Computed values

Formula  Symmetry  System  Method  Surface energy σ [J/m2]
Rb2CdO2  Pbcn  (100) face  r2SCAN  0.35